DFT results

With LDA, we obtain for Re at the Ti position in C15 Co2Ti [Fd-3m] (25% Re doping) an average DOS within approximately ±0.4 eV of the Fermi level of 1.566 states/eV per atom, a spin polarisation near the Fermi level of -0.70 %, a net μ_spin per cell of 0.223 Bohr magnetons and a highest spin magnetic moment among all atomic sites of 0.029 Bohr magnetons. With HSE06, we obtain for a neutral Sc vacancy defect in GaIn2Sc2N5 [R-3m] (supercell of 30 atoms) (remark: doubtful: a hybrid seldom loses a moment, so this one has probably kept a false state from its start) a calculated widest gap in the density of states around E_F of 2.374 eV, a calculated highest occupied to lowest unoccupied eigenvalue gap of 0.000 eV, a net μ_spin per cell of 0.000 Bohr magnetons and a highest spin magnetic moment among all atomic sites of 0.339 Bohr magnetons. With TASK, we obtain for PbCaBa [P4/nmm] an effective mass of electrons of 0.29 m_e. With r²SCAN+SOC, we obtain for the (110) surface of Ta2CN [Cmc21] (12.4 Å film) (remark: doubtful: it includes the strain energy of another functional's geometry) a surface energy γ of 2.91 J m⁻². Calculations on a neutral Si vacancy defect (site 1 of 3) in TiSi3O8 [Pmmm] (36-atom cell, μ_i = μ_i(pure element)) with r2SCAN yield an energy of formation of 14.71 eV. With PET-MAD-S 1.6 (machine-learned potential), we obtain for Tl substituting for Hg (site 1 of 3) in Cd2Hg5Te7 [I-4m2] (1 in 10) a substitutional energy of 0.13 eV. With PBEsol, we obtain for the (10-10) surface of Cd3S2Se [P63mc] (3.6 Å film) an IP of 5.60 eV. Calculations on Mo8V3 [C2/m] with r²SCAN+SOC yield an average DOS within approximately ±0.4 eV of the Fermi level of 0.542 states/eV per atom. Calculations on Ta at the Sc position in AlGaSc [P-6m2] (1 in every 12 substituted) with HSE06 yield an average DOS within approximately ±0.4 eV of the Fermi level of 0.290 states/eV per atom. Calculations on Ga4In4P3As5 [P3m1] with r²SCAN+D3(BJ)-ATM yield a calculated widest gap in the density of states around E_F of 0.272 eV and a calculated highest occupied to lowest unoccupied eigenvalue gap of 0.272 eV. Calculations on Bi4Pt3Te2 [P31m] with PET-OMat-S (machine-learned potential) yield an elastic stiffness coefficient c44 of 12.22 GPa, a Poisson's ratio from the Hill-averaged bulk and shear moduli of 0.304, a polycrystalline longitudinal elastic wave velocity v_l of 1.951 km/s, a transverse sound velocity v_t of the polycrystalline aggregate of 1.035 km/s and a θ_D from the mean sound velocity of 114.0 K. Calculations on AlTi2HfN [Cmcm] with PBEsol yield an average DOS within approximately ±0.4 eV of the Fermi level of 0.566 states/eV per atom.